cubic Y6Ca2SbSe7 in Fm-3m / DFT (r2SCAN) / density 5.33 g/cc / E_hull (compound itself excluded from the hull) 14 meV per atom / atomisation energy per atom 5.07 eV/atom / electronic DOS g(E_F) 0.32 per eV per atom
sulvanite-type VCu3Te4, temperature: 600, bands: hse06, carriers: electrons, doping: 19 / AMSET without the carriers' screening of phonons (r²SCAN's bands fitted to HSE06's, with spin-orbit coupling) / Seebeck coefficient calculated with AMSET at 600 K and an electron concentration of 10¹⁹ cm⁻³ -532 uV/K / maximum n-type power factor at 600 K (AMSET) 50.2 μW/(cm K²) / AMSET-calculated best-axis power factor (PF) at 600 K, maximized over electron concentration 50.2 μW/(cm K²) / ratio of the maximum n-type power factor along the best axis to the worst-axis power factor at the same carrier concentration (AMSET, 600 K) 1.0 / peak n-type ZT at 600 K with an assumed lattice thermal conductivity 1.49
cubic ruthenium silicide RuSi in F-43m / HSE06+D3 / atomic volume 17.3 Å3/atom
orthorhombic neodymium chromium boride NdCrB4 in Cmmm / DFT (r2SCAN) / atomic volume 10.6 Å3/atom